Simulation summary

RPBE//r2SCAN+rVV10 run on S-covered ZrN(100) at a coverage of 4.8 S atoms/nm², starting from the clean surface, 0.84 nm^2 surface supercell (remark: a rebuilt layer, which a real surface needn't reach) finished: vacuum level relative to the Fermi level = 5.07 eV, ΔWF vs. unmodified surface = 2.94 eV
r2SCAN+rVV10 run on Si2Cl6 adsorbed on H-terminated Ge(100)-(2×1) with one H per dimer atom, adsorbed without dissociation, 0.78/nm² (remark: not checked against measurements) finished: ΔE_ads (negative means binding) = -0.50 eV
LC-ωPBE-D3(BJ)/SMD//B3LYP-D4 run on aqueous cleavage of the Si-N bond of Si(OPO(OH)2)(OH)2-NHSiH3 (a cluster model of nitride in phosphoric acid) by H3PO4 with H3O⁺, 3 additional explicit water molecules, 1 M preassociated etchant, associative pathway (remark: this method missed its lab check; the change with temperature is unreliable; ωB97M-V's Si-N barriers are far below those from measured etch rates) finished: lg(k/s⁻¹) per bond from Eyring theory at 80 °C and c(preassociated etchant) = 1 mol/L = 8.3, lg(k/s⁻¹) per bond from Eyring theory at 160 °C and c(preassociated etchant) = 1 mol/L = 7.9
HISS run on polar orthorhombic hafnia [Pca2_1, No. 29], substitutional Al on the Hf site (Al_Hf), total spin moment of 1 μB in the 0 charge state and 0 μB in the -1 charge state (remark: the same atoms are lower as another defect; such barriers missed their lab check, and real ones can be far lower) finished: Marcus activation energy for electron capture by the defect in charge state 0 = 2.25 eV, ΔEb for hole capture, q = -1 (classical, from potential energy curves along the configuration coordinate) = 0.00 eV, ΔEb for h⁺ capture (Marcus), initial charge state -1 = 0.00 eV
LC-ωPBE-D3(BJ)/SMD//B3LYP-D4 run on the aqueous cleavage of the Si-N bond of Si(NHSiH3)(OH)2-NHSiH3 (a cluster model of silicon nitride) by acid hydrolysis with H3O⁺, 3 further explicit waters, etchant at 1 mol/L, associative path (remark: this method missed its lab check; ωB97M-V's Si-N barriers are far below those from measured etch rates) finished: log10 of the reaction rate per bond in 1/s from the Eyring equation at 25 °C with 1 M etchant = 4.4
BEEF-vdW on rev-vdW-DF2 geometries run on bare wurtzite ZnO(10-10), ordered monolayer of the phosphonic acid C12H11O3P (R-PO(OH)2 → RPO3H* + H*, R = biphenyl-4-yl, H* on a surface anion), 2.98 molecules/nm², 1 per cell (remark: this kind of calculation missed its lab check; such changes were mostly too negative) finished: coating-induced vacuum level shift without band bending = -0.46 eV
PBEsol on HSE06 geometries run on rutile titania, Mg–vacancy complex (Mg_Ti–v_O), +1 charge state, S = 1/2, symmetry close to C1 (remark: this charge is never the stable one) finished: total spin population on the Mg atoms = 0.00 electrons, total spin population on the O atoms = 1.09 electrons, total spin population on the Ti atoms = -0.08 electrons
r2SCAN meta-GGA run on amorphous Ga-Zn oxide (Ga:Zn = 2:1), O atom (bonded to 3 Ga; 2.63 Å from the defect) at an O vacancy holding two H (charge 0; as two H on metals; the missing O was bonded to 2 Ga and 1 Zn; nearest metals Ga at 1.7 Å, Zn at 1.8 Å, Ga at 2.1 Å, Ga at 3.0 Å and Ga at 3.3 Å) (remark: not checked against measurements; a learned potential made the glass; with the core hole its sign may differ) finished: initial-state O 1s core-level binding energy shift relative to the O average in the defect-free film = 0.41 eV, defect-induced initial-state shift in the O 1s binding energy of the same atom = 0.07 eV
BEEF-vdW on rev-vdW-DF2 geometries run on adsorbate-free GaN(10-10), ordered monolayer of the sulfonic acid C8H18O3S (R-SO3H → RSO3* + H*, R = octyl, H* on a surface anion) (remark: this kind of calculation missed its lab check) finished: coverage Γ of lowest E per molecule (tested at 2.43, 3.04 and 4.06) = 3.04 molecules/nm²
r2SCAN+rVV10 run on restructured, hydroxylated h-La2O3(0001) surface bearing OH, after uptake of 3.3 HCl molecules per nm², 1.20 nm^2 surface supercell (remark: a rebuilt layer, which a real surface needn't reach) finished: mean Bader charge before the modification, lifted surface La bonded to 2 Cl of the added atoms = 2.10 e, average Bader charge after modification on lifted surface La bonded to 2 added Cl = 2.17 e, La–O bond length before modification, averaged over the intact back bonds of raised surface La bonded to 2 added Cl = 2.463 angstrom, mean interatomic distance r(La–O) in the modified structure for intact back bonds of outward-displaced surface La coordinated by 2 added Cl = 2.487 angstrom
ωB97X-D3(BJ) run on gaseous Y(NH2)(OiPr)2⁺, doublet, cation of: amidodiisopropoxoyttrium finished: interatomic distance d(Y-N) = 2.466 angstrom, centre-to-ligand Y–O distance = 1.959 angstrom, angle between the Y–N and Y–O bonds = 101 deg, θ(O–Y–O) = 116 deg
DD-r2SCAN run on 4H-silicon carbide, B–S complex (B_Si–S_C), lowest formation energy configuration for each q (remark: its two charges lie on unlike sites or axes; not checked against measurements) finished: (0/+1) thermodynamic transition level above the valence band edge = 3.10 eV, pressure coefficient of the (+1/0) transition level relative to the valence band maximum = 5 meV/GPa, pressure coefficient of EC − ε(+1/0) = -2 meV/GPa
HSE06 ΔSCF on r2SCAN+rVV10 geometries run on bare bixbyite Y2O3(111), O atom (in CHO2; bonded to C, and to 2 Y of the surface) of reacted HCOOH (split into CHO2 (on Y) and H (on O)), coverage 0.52 per nm² (remark: its lab check passed, but had no case like this; other products may be lower) finished: O 1s BE (vs. E_vac of the adsorbate-free surface, one-point calibration to experiment) = 537.04 eV, ΔEB(O 1s) relative to the substrate line = 3.29 eV
r2SCAN-D4//ωB97X-D3(BJ) run on an intermediate of the gas-phase protolysis RuCl2(CO)3 + N2H4 → Ru(NH2NH)Cl(CO)3 + HCl, singlet, whose only reacting bonds are the old H-N and the new Ru-N (remark: not checked against measurements) finished: ΔH_298 with respect to the isolated reactants = -111.7 kJ/mol
binary-encounter-Bethe (BEB) theory on G0W0 levels//ωB97X-D3(BJ) run on gaseous ScO(OH), name: hydroxooxoscandium (remark: not checked against measurements) finished: maximum total ionisation cross section by electron impact = 8.53 Å², electron energy at the peak of the ionisation cross section = 83 eV
one-shot HSE06 on r2SCAN+rVV10 orbitals and geometries run on slab model of the tetragonal ZrO2 (101) surface (P42/nmc, free-standing, 6 cation layers), Miller indices referred to the 3.6 × 3.6 × 5.2 Å cell, unpassivated, 1 Hf_Zr per 45 Å² surface cell, dopants in the second cation layer (remark: not checked against measurements) finished: solution energy (taking up monoclinic HfO2 and giving off monoclinic ZrO2) = 0.055 eV per Hf
r2SCAN meta-GGA run on In-Zn-O in the amorphous phase (In:Zn at. ratio 5:1), O atom (of a hydroxyl; neighbours Zn at 1.96 Å (which has 4 O), In at 2.21 Å (6 O), In at 2.39 Å (6 O); H at 1.009 Å; 1.01 Å from the defect) at interstitial H (charge +1; as a hydroxyl; nearest metals Zn at 2.4 Å, In at 2.6 Å, In at 2.7 Å, In at 2.8 Å and Zn at 2.8 Å) (remark: not checked against measurements; a learned potential made the glass; without the cell's charged background, about 0.2 eV higher per unit of positive charge; with the core hole its sign may differ) finished: initial-state O 1s core-level binding energy shift relative to the O average in the defect-free film = 0.64 eV, defect-induced initial-state shift in the O 1s binding energy of the same atom = 1.34 eV
detailed balance with unit sticking on r2SCAN+rVV10//rev-vdW-DF2 run on CH3CH(CH3)NCH2 adsorbed on Al-terminated NiAl(100) (remark: the same calculation in rev-vdW-DF2 missed its lab check on binding energies) finished: log10 k_des (s⁻¹) at 200 °C = -12.8, log10 k_des (s⁻¹) at 300 °C = -7.4, log10 k_des (s⁻¹) at 400 °C = -3.7
r2SCAN meta-GGA run on In-Ga-O in the amorphous phase (In:Ga at. ratio 1:5), Ga atom (bonded to 4 O; 3.43 Å from the defect) at interstitial H (charge -1; as a hydroxyl; nearest metals Ga at 2.4 Å, Ga at 2.5 Å, Ga at 2.5 Å, Ga at 2.7 Å and Ga at 2.8 Å) (remark: such values missed their lab check; a learned potential made the glass; metals trap two of the electrons, and in HSE06 such forms are almost never as stable as charge +1; the sign means little, as η is near 1) finished: C_Q (e²qQ/h) of ⁷¹Ga = 7.5 MHz, asymmetry parameter of the nuclear quadrupole interaction = 0.96
BEEF-vdW on rescaled rev-vdW-DF2 geometries run on subsurface F interstitial in CoSi2(110) (Co/Si termination), areal fluorine concentration 1.2 nm⁻², lowest-energy configuration with the atom 2.15–4.3 Å below the surface (remark: the same calculation in rev-vdW-DF2 missed its lab check on pure metals) finished: reaction energy for HF(g) → F(absorbed) + ½ H2(g) (negative if exothermic) = 2.52 eV, energy relative to adsorbed F = 3.72 eV
DFT (PBEsol) run on rhodium metal [Fm-3m, No. 225], randomly distributed substitutional In on Rh sites, 2.9 defects per 100 lattice sites finished: closest In···In contact = 2.83 angstrom, shortest In–Rh distance = 2.66 angstrom, closest Rh···Rh contact = 2.60 angstrom
HSE06-D3(BJ)//r2SCAN+rVV10 run on clean (110) facet of GaAs, etch step CH2F2(g) → CH2F (on 1 As) + F (on 1 Ga) (CH2F2 breaking its C-F bond), supercell cross-section 1.35 nm² (remark: its k-points omit Γ, so the gap may be too wide) finished: calculated band gap of the thin slab before the reaction step, including surface states = 2.03 eV, slab valence band maximum (VBM) including surface states, relative to vacuum, before reaction = -5.70 eV, slab LUMO energy vs. vacuum before the reaction step = -3.67 eV, calculated band gap of the thin slab at the transition state, including surface states = 2.03 eV, calculated electronic band gap of the product-adsorbed thin slab, with surface states included = 2.03 eV
DD-r2SCAN run on α-aluminum oxide, Cu interstitial (Cu_i), total spin moment of 2 μB in the +3 charge state and 1 μB in the +2 charge state (remark: such values missed their lab check) finished: lattice relaxation energy in charge state +3, starting from the relaxed structure of charge state +2 = 1.30 eV, S (q = +3, from the q = +2 geometry) = 17, ħω_eff, charge state q = +3, along the +3/+2 configuration coordinate = 70 meV, lattice relaxation energy in charge state +2, starting from the relaxed structure of charge state +3 = 1.41 eV, S (q = +2, from the q = +3 geometry) = 18, ħω_eff, charge state q = +2, along the +3/+2 configuration coordinate = 72 meV
r2SCAN meta-GGA run on interstitial H in amorphous In-La oxide (In:La = 5:1), charge -1, with H bonded to In at 1.83 Å, In at 2.12 Å, La at 2.76 Å, and 2.55 Å from the nearest O (remark: a learned potential made the glass; this method's wavenumbers just missed their lab check) finished: largest harmonic wavenumber of the hydrogen vibrations = 1463 cm^-1, Bader charge of H = -0.48 e
HSE06 hybrid DFT run on silicon dangling bond with two Si neighbors and one O neighbor, near the interface between Si(001) and HfSiO4, 0.7 Å into the Si from interface 1, the upper (001) face of Si against HfSiO4, total charge +1, reaction: Si-H + H on an anion → bare Si + H2 (remark: one path at one site in one model; the reactants have a lower arrangement; this method missed its lab check) finished: barrier for the forward reaction = 0.65 eV, ΔE = E_final − E_initial = 0.55 eV
LAK on r2SCAN geometries run on Ga-Zn-O in the amorphous phase (Ga:Zn at. ratio 5:1), Ga atom (bonded to 4 O at 1.81 to 1.88 Å) (the 2nd highest in coupling of 4 such), pristine, quenched model 6 (remark: such values missed their lab check; a learned potential made the glass) finished: C_Q (e²qQ/h) of ⁷¹Ga = 14.2 MHz
r2SCAN ΔSCF on r2SCAN+rVV10 geometries run on bare Cu(111), Ti atom (bonded to 4 O) of intact adsorbed Ti(OiPr)4, coverage 0.67 per nm² (remark: its lab check passed, but had no case like this; its calibration, in a metal, may not carry over; less sure for a transition metal in a compound) finished: Ti 2p3/2 binding energy (referenced to the Fermi level, calibrated to one measured line) = 456.39 eV
LAK ΔSCF on r2SCAN geometries run on m-HfO2(010) sandwiched by Pt(111) electrodes, Pt atom (bonded to 1 O at 2.00 Å and 9 Pt at 2.70 to 2.96 Å; bonded to the added O; in the electrode's outer plane) at interstitial O (1.9 Å into the monoclinic HfO2(010) from the electrode's outer plane) in a stack (remark: atoms' shifts narrowly missed their lab check; one small model of the interface) finished: Pt 4f core-level shift (CLS) referenced to the same atom in the defect-free cell = 0.63 eV
r2SCAN meta-GGA run on MgO [Fm-3m], B on Mg's site next to Ti on Mg's site, charge +3, Cs symmetry, local vibrational mode: the 2nd highest of 4 finished: proportion of the vibrational mode's kinetic energy localised on the boron of the defect = 0.74, kinetic energy distribution (KED) fraction for the most strongly contributing of 3 O atoms located 1.41 Å from the defect B = 0.14, proportion of the vibrational mode's kinetic energy carried by an O neighbour 1.41 Å away from the B of the defect (2nd greatest share of 3 such neighbours) = 0.06, proportion of the vibrational mode's kinetic energy carried by an O neighbour 1.41 Å away from the B of the defect (3rd greatest share of 3 such neighbours) = 0.03, angular deviation from ⟨111⟩ of the motion of the boron atom in the defect = 19 deg
LAK ΔSCF on r2SCAN geometries run on In-Zn-O in the amorphous phase (In:Zn at. ratio 1:5), O atom (of a hydroxyl; neighbours Zn at 2.06 Å (which has 4 O), Zn at 2.14 Å (5 O), Zn at 2.15 Å (4 O); H at 0.976 Å; 0.98 Å from the defect) at interstitial H (charge -1; as a hydroxyl; nearest metals Zn at 2.4 Å, Zn at 2.5 Å, Zn at 2.7 Å, Zn at 2.8 Å and In at 2.8 Å) (remark: a learned potential made the glass; it may ionize in a larger cell; metals trap two of the electrons, and in HSE06 such forms are almost never as stable as charge +1; includes a lasting rearrangement of the glass; without the cell's charged background, about 0.2 eV higher per unit of positive charge) finished: O 1s core-level shift (CLS) from the mean O binding energy in the pristine film = 1.58 eV
optB88-vdW//rev-vdW-DF2 run on SiH2I2* → SiH2I* + I* on F-precovered, Si-terminated Mo3Si(110) (14.8 F/nm²), cell cross-section 1.35 nm^2 (remark: the same calculation in rev-vdW-DF2 missed its lab check on clean surfaces' barriers; the layer has a lower arrangement that the search missed; the surface itself rearranges; counts from the reactant's rearranged layer; the top may be too high, as its layer is in a higher form than the reactant's; may include a further rebuilding of the surface; only an estimate, as no saddle converged) finished: ETS relative to the gas-phase reactant = 2.02 eV
rev-vdW-DF2 run on surface reaction SiI2N(CH3)2* → N(CH3)2* + SiI2* on tetragonal MoSi2(110) (Mo/Si termination) (remark: not checked against measurements; an adsorbate has partly split) finished: reaction energy relative to isolated adsorbed species, without coadsorbate interactions = 0.42 eV